First-principles data

DFT-PBE gives Ge3PbSi2 (I-4m2, tetragonal) an E_f of 0.17 eV atom⁻¹.
DFT-PBEsol gives CaHgAs (calcium mercury arsenide) (P-62m, hexagonal) an E_f of -0.67 eV atom⁻¹.
MACE-MPA-0 (machine-learned potential) predicts that a nanosheet of Na2ReI6 (sodium rhenium iodide) has an E_f of -0.69 eV atom⁻¹.
PBE+D3(BJ) gives a nanosheet of Cd2PS6Sb (Cm, monoclinic) (1 ML) an E_f of -0.30 eV atom⁻¹.
DFT (r2SCAN) predicts that ZrTa2C3 (P-3m1) has an E_f of -0.88 eV atom⁻¹.
MACE-MPA-0+D3(BJ) (machine-learned potential) gives Cl2GeP2Zn2 (C2, monoclinic) an E_f of -0.33 eV atom⁻¹.
PET-MAD-S 1.6 (machine-learned potential) predicts that InAl4GaN6 (Pm) has an E_f of -1.18 eV atom⁻¹.
PBE+D3(BJ) predicts that ordered Cd0.5Zn0.5Te (P3m1, trigonal) (remark: doubtful: it includes the strain energy of another functional's geometry) has an E_f of -0.33 eV atom⁻¹.
DFT (r2SCAN) gives K2TaNbO6 (R3m) (remark: doubtful: it includes the strain energy of another functional's geometry) an E_f of -2.85 eV atom⁻¹.
PBE+D4 predicts that Bi2Te3-type In2Te3 has an E_f of -0.28 eV atom⁻¹. As measured, In2Te3 (F-43m) has a formation enthalpy of -47 kcal/mol (298 K).
DFT-PBEsol predicts that BaSrHfTiO6 (Pmmm) has an E_f of -3.31 eV atom⁻¹.
DFT-PBEsol gives ordered Sn2.5Ge0.5N4 (Pm, monoclinic) (remark: doubtful) an E_f of 0.19 eV atom⁻¹.